{"formula": "MgY3Zn4", "sg": "R-3m", "case": "neutral Y-on-Zn antisite (14-fold site), 32-atom cell", "xc": "r²SCAN", "DOS near EF (about ±0.4 eV) [states/eV per atom]": 0.642}
{"formula": "V10Ge7", "sg": "P-31m, no. 162", "case": "Al_Ge center (6-fold site), Al doping level: 7.14%", "xc": "r²SCAN+SOC", "DOS near EF (about ±0.4 eV) [states/eV per atom]": 0.714}
{"formula": "ScOsGe", "sg": "P-62m, no. 189", "xc": "HSE", "DOS near EF (about ±0.4 eV) [states/eV per atom]": 0.163}
{"formula": "Sr2Pt3AuSi4", "sg": "P-4m2, no. 115", "case": "neutral V_Si center (site 2 of 3), 40-atom supercell", "xc": "optB86b-vdW", "DOS near EF (about ±0.4 eV) [states/eV per atom]": 0.469}
{"formula": "corundum-type V2O3", "sg": "R-3c", "case": "H substituting for O, 1 in 24", "xc": "r²SCAN", "DOS near EF (about ±0.4 eV) [states/eV per atom]": 0.437, "spin polarization near the Fermi level [%]": 99.02, "net spin magnetisation per cell [μB]": 33, "largest single-site spin moment (m_max) [μB]": 1.762}
{"formula": "Y2ZnSn", "sg": "P-1, no. 2", "xc": "BEEF-vdW", "DOS near EF (about ±0.4 eV) [states/eV per atom]": 0.950}
{"formula": "Ag4BiSb", "sg": "F-43m", "case": "neutral Ag vacancy, 24-atom cell", "xc": "optB88-vdW", "DOS near EF (about ±0.4 eV) [states/eV per atom]": 0.405}
{"formula": "TaNbCN", "sg": "P3m1, no. 156", "case": "neutral V_C center (site 3 of 3), 48-atom supercell", "xc": "rev-vdW-DF2", "DOS near EF (about ±0.4 eV) [states/eV per atom]": 0.383}
{"formula": "Fe4TiSi3", "sg": "P4/mmm, no. 123", "xc": "GGA-PBEsol", "DOS near EF (about ±0.4 eV) [states/eV per atom]": 0.396}
{"formula": "Zr2W2C3", "sg": "R-3m", "case": "Hf substituting for W, 1 in 8", "xc": "GGA-PBEsol", "DOS near EF (about ±0.4 eV) [states/eV per atom]": 0.327}
{"formula": "Zr2Rh2In", "sg": "P4/mbm", "case": "neutral In interstitial, 30-atom cell", "xc": "GGA-PBEsol", "DOS near EF (about ±0.4 eV) [states/eV per atom]": 0.640}
{"formula": "In3B3P5As", "sg": "P3m1, no. 156", "case": "Ga_B center (next to 3 As and 1 P), 1 in every 9 substituted", "xc": "HSE", "remark": "doubtful: the average over energy may be far from the value at the Fermi level itself, and can even change the other way", "DOS near EF (about ±0.4 eV) [states/eV per atom]": 0.026}
{"formula": "SnGe3", "sg": "C2, no. 5", "xc": "LDA", "DOS near EF (about ±0.4 eV) [states/eV per atom]": 0.070}
{"formula": "Cr2B", "sg": "I4/mcm", "case": "Mn substituting for Cr, 1 in 16", "xc": "r²SCAN", "DOS near EF (about ±0.4 eV) [states/eV per atom]": 0.756}
{"formula": "TaNbFe2B2", "sg": "Amm2", "case": "Cu substituting for Fe (next to 1 B, 4 Fe, 1 Nb and 4 Ta), 1 in 10", "xc": "GGA-PBEsol", "DOS near EF (about ±0.4 eV) [states/eV per atom]": 0.432, "spin polarization near the Fermi level [%]": -14.25, "net spin magnetisation per cell [μB]": 16.82, "largest single-site spin moment (m_max) [μB]": 2.150}
{"formula": "Ba2MgAg3Sn4", "sg": "P-4m2, no. 115", "case": "neutral Mg_Ag center (5-fold site), 30-atom supercell", "xc": "GGA-PBEsol", "DOS near EF (about ±0.4 eV) [states/eV per atom]": 0.415}
{"formula": "K2MgCoH6", "sg": "P-3, no. 147", "xc": "r²SCAN", "DOS near EF (about ±0.4 eV) [states/eV per atom]": 0.281}
{"formula": "LiLaSn2", "sg": "Cmcm", "case": "Lu substituting for La, 25% Lu", "xc": "vdW-DF-cx", "remark": "doubtful: the cells may differ in a second way, such as a distortion that only some of them made, so their differences needn't come from the stated change", "DOS near EF (about ±0.4 eV) [states/eV per atom]": 0.295}
{"formula": "LiRuO3", "sg": "R-3c, no. 167", "case": "Ca_Li center, 1 in every 8 substituted", "xc": "r²SCAN", "remark": "doubtful: a missing or small moment may come from starting with too little spin, or none", "DOS near EF (about ±0.4 eV) [states/eV per atom]": 0.616}
{"formula": "SnPtGe", "sg": "F-43m", "xc": "r²SCAN+SOC", "DOS near EF (about ±0.4 eV) [states/eV per atom]": 0.379}
{"formula": "SrAgO2", "sg": "P4/mmm, no. 123", "case": "neutral H_i center, 32-atom supercell", "xc": "GGA-PBEsol", "DOS near EF (about ±0.4 eV) [states/eV per atom]": 0.124}
{"formula": "Pt4AgZn5", "sg": "P4/mmm, no. 123", "case": "neutral V_Pt center (site 2 of 2), 40-atom supercell", "xc": "OFR2", "DOS near EF (about ±0.4 eV) [states/eV per atom]": 0.247}
{"formula": "Mo5RuAgAl", "sg": "Pmm2", "case": "Si substituting for Al, 1 in 4", "xc": "HSE", "DOS near EF (about ±0.4 eV) [states/eV per atom]": 0.449}
{"formula": "Hf2Zr4Nb2CN7", "sg": "C2/m, no. 12", "case": "close dopant pair", "xc": "HSE", "DOS near EF (about ±0.4 eV) [states/eV per atom]": 0.302}
{"formula": "Ti2Co4Al3", "sg": "P-3m1", "xc": "HSE", "DOS near EF (about ±0.4 eV) [states/eV per atom]": 0.226, "spin polarization near the Fermi level [%]": 72.01, "largest single-site spin moment (m_max) [μB]": 1.659}
{"formula": "PtNi7Ge8", "sg": "Cm", "xc": "OFR2", "DOS near EF (about ±0.4 eV) [states/eV per atom]": 0.329}
{"formula": "Ba2Mg3Al", "sg": "R-3m, no. 166", "case": "Pb_Al center, 1 in every 4 substituted", "xc": "GGA-PBEsol", "DOS near EF (about ±0.4 eV) [states/eV per atom]": 0.786}
{"formula": "W2Si", "sg": "I4/mcm, no. 140", "case": "Sn_Si center, 1 in every 8 substituted", "xc": "AM05", "DOS near EF (about ±0.4 eV) [states/eV per atom]": 0.598}
{"formula": "ZrTiNb2Si8", "sg": "C222, no. 21", "xc": "r²SCAN", "DOS near EF (about ±0.4 eV) [states/eV per atom]": 0.253, "formation energy referenced to the F222 phases of TiNbSi4 and ZrNbSi4 [meV/atom]": 3.636}
{"formula": "W8Mo", "sg": "I4/mmm", "case": "neutral Mo-on-W antisite (next to 2 Mo and 6 W), 27-atom cell", "xc": "GGA-PBEsol", "DOS near EF (about ±0.4 eV) [states/eV per atom]": 0.534}
{"formula": "Ta4WSe10", "sg": "Cm, no. 8", "xc": "r²SCAN+SOC", "DOS near EF (about ±0.4 eV) [states/eV per atom]": 0.406}
{"formula": "MnAl6", "sg": "Cmcm", "xc": "HISS", "DOS near EF (about ±0.4 eV) [states/eV per atom]": 0.205}